Computed values

Crystal, Space group, Functional, Result
YSc₂, Cmcm, DFT (r2SCAN), net magnetization 0.68 μB/atom
MnNi12Sn3, P4/mmm, DFT (r2SCAN), modulus of rigidity 85.7 GPa; Young's modulus of elasticity 222 GPa; Poisson's ratio (μ) 0.30; crystal density 9.46 g/cc; bulk modulus (K) 184 GPa; Ranganathan–Ostoja-Starzewski anisotropy index 0.58